We ran r²SCAN on CoW3B3 (Cmcm) and found that its elongation of the equilibrium morphology is 1, its flatness of the minimum-surface-energy crystal shape is 1.03, its surface area fraction of the dominant form on the equilibrium crystal shape is 25 %, its area-averaged γ of the equilibrium crystal shape (ECS) is 3.303 J/m², its E_f of a 5 nm nanoparticle is -0.156 eV/atom and its equilibrium crystal shape (ECS) sphericity Ψ is 0.94.
We ran r²SCAN on Ga2Ta3N (P4132) and found that its elongation of the equilibrium morphology is 1, its flatness of the minimum-surface-energy crystal shape is 1, its surface area fraction of the dominant form on the equilibrium crystal shape is 48 %, its area-averaged γ of the equilibrium crystal shape (ECS) is 1.962 J/m², its E_f of a 5 nm nanoparticle is -0.405 eV/atom and its equilibrium crystal shape (ECS) sphericity Ψ is 0.97.
We ran r2SCAN+rVV10 on ScTe4 (P4/mcc) (remark: with most of the surface rearranged) and found that its elongation of the equilibrium morphology is 1.36, its flatness of the minimum-surface-energy crystal shape is 1, its area-averaged γ of the equilibrium crystal shape (ECS) is 0.34 J/m², its E_f of a 5 nm nanoparticle is -0.568 eV/atom, its equilibrium crystal shape (ECS) sphericity Ψ is 0.93 and its area fraction of {001} facets in the Wulff shape is 0.0 %.
We ran r²SCAN on Lu3AlO6 (R-3) and found that its elongation of the equilibrium morphology is 1, its flatness of the minimum-surface-energy crystal shape is 1, its surface area fraction of the dominant form on the equilibrium crystal shape is 33 %, its area-averaged γ of the equilibrium crystal shape (ECS) is 1.52 J/m², its E_f of a 5 nm nanoparticle is -3.556 eV/atom and its equilibrium crystal shape (ECS) sphericity Ψ is 0.94.